Q: What does GGA-PBEsol give for Pt/Hf(0001) (single adatom)?
A: The nearest-neighbour distance to Hf at the preferred adsorption site is 2.57 Å, the adsorption height at the most stable site, measured from the clean surface's topmost atom is 1.84 Å, the unsigned Hirshfeld spin moment of the adatom in its ground-state adsorption site is 0.00 μ_B and the hcp-hollow energy minus fcc-hollow energy is 0.328 eV.